First-principles data

La₂ZrS₅ (space group Pnma, #62), (100) face, ZrS termination above 2 S, from the bulk band edges by r2SCAN → EA 4.1 eV
Hf₃ZrO₈ (space group P1̄, #2), (102) face, 4 O termination above 2 O, from the bulk band edges by r2SCAN → EA 1.8 eV
Sr₂AlGeP (space group P2₁/m, #11), (001) face, Sr termination above Ge, from the bulk band edges by HSE06 → EA 1.5 eV
Ba₃SiI₂ (space group Fddd, #70), (010) face, Ba termination above BaSiI₂, from the bulk band edges by HSE06 → EA 2.1 eV